Simulation summary

amorphous phase of InGaZnO$_4$ (3 K/ps quench), O atom (bonded to 2 Ga and 1 Zn; 2.49 Å from the defect) at interstitial H (charge -1; as a hydroxyl; nearest metals Ga at 2.4 Å, Zn at 2.5 Å, Zn at 2.9 Å, Zn at 2.9 Å and Ga at 3.1 Å) / DFT-r2SCAN (remark: such values missed their lab check; a learned potential made the glass; metals trap two of the electrons, and in HSE06 such forms are almost never as stable as charge +1) / quadrupole coupling C_Q of ¹⁷O 4.38 MHz / field-gradient asymmetry η 0.40